HSE gives Sc2MnMoO6 (space group R3) (remark: doubtful: the run may have ended in a false, metastable or unconverged electronic or spin state) a largest spin moment on one atom of 4.493 μB.
SOGGA11 predicts that Sc6TeO12 (space group R-3) (remark: doubtful) has a mean electron mass of 2.34 m_e.
LDA gives ScCu2Zn (space group Pm-3m) (remark: doubtful: it includes the strain energy of another functional's geometry) an energy relative to the Fm-3m order of 71.08 meV/atom.
PET-OMat-S (machine-learned potential) predicts that Os4Rh5 (space group I4/mmm) has a lowest optical phonon at the zone centre (negative if imaginary) of 104.0 cm⁻¹.
PET-OMat-S (machine-learned potential) gives WMoRuCo5 (space group Amm2) a volume of 12.0 Å³/atom.
r²SCAN gives La2CoNiCu2Si4 (space group P4mm) (+3% (110) biaxial strain) a reflectance at 589 nm of 45.86 %, a refractive index at 589 nm of 2.424, an extinction coefficient at 589 nm of 2.487, a refractive index at 193 nm of 1.713 and an extinction coefficient at 193 nm of 2.214.
rVV10 predicts that ZrWSe4 (space group P2/m) has a bulk modulus of 41 GPa.
HSE06+D3(BJ) predicts that VMo3S7Se (space group P3m1) has a volume of 16.8 Å³/atom.
GGA-PBEsol predicts that La2Ni2SnSiAs2 (space group P4mm) (+0.5% (001) biaxial strain) has a volume of 20.9 Å³/atom.
Hartree-Fock predicts that CuGaSi2O6 (space group R3) (+1% (0001) biaxial strain) has a calculated smallest direct gap of 12.97 eV.
HSE predicts that Hf2CoIn (space group P4/mmm) (spins alternating (001) planes) (remark: doubtful: it includes the strain energy of another functional's geometry) has an energy relative to the ferromagnetic start of 8.02 meV per Co atom.
AM05 predicts that TiMo4In (space group F-43m) (constrained to the TiFe4In lattice) has a density of states within about 0.2 eV of the Fermi level of 0.693 states/eV per atom.
GGA-PBEsol predicts that Co3CuAl2 (space group P3m1) (at 3 gigapascals) has a lattice constant a of 2.588 Å, a lattice constant c of 11.85 Å, a density of 7.110 g/cm³, a mean distance to the nearest neighbour of 2.443 Å, a shortest distance from Cu to its first shell of neighbours of 2.506 Å and a longest distance from Cu to its first shell of neighbours of 2.588 Å.
mBEEF gives CuInSeS (space group C2) (P1 order with 50% unlike pairs) (remark: doubtful: it includes the strain energy of another functional's geometry) an energy relative to the Cc order of 68.19 meV/atom.
HSE predicts that Mg6FeCoC8 (space group P-1) has a density of states within about 0.4 eV of the Fermi level of 0.101 states/eV per atom, a spin polarisation near the Fermi level of 36.54 % and a largest spin moment on one atom of 2.076 μB.
SOGGA gives MgIrRhAl (space group F-43m) (+2% (001) biaxial strain) a density of states within about 0.2 eV of the Fermi level of 0.280 states/eV per atom, a mean Fermi velocity of 8.841 10⁵ m/s, an energy relative to the unstrained cell of 11.50 meV/atom and a mean in-plane stress, positive in tension of 6.691 GPa.